DFT results

Compound & Functional & Remark & Hopping diffusion barrier E$_{hop}$ along the lowest-barrier direction [eV] \\
\hline
Nb adatom on Mo(110) & RPBE & the same calculation in r2SCAN+rVV10 missed its lab check on barriers & 0.433 \\
isolated Cu adatom on Cu(111) with in-surface Al at a concentration of 1/4 ML & r2SCAN+rVV10 & not checked against measurements; the added element's arrangement is assumed & 0.192 \\
one Cu atom adsorbed on Ru(0001) containing 25 at.% Cu in the topmost layer & RPBE & not checked against measurements; the added element's arrangement is assumed & 0.225 \\
one Cu atom adsorbed on two Mo monolayers grown pseudomorphically on W(110) & r2SCAN+rVV10 & not checked against measurements; the added element's arrangement is assumed & 0.253 \\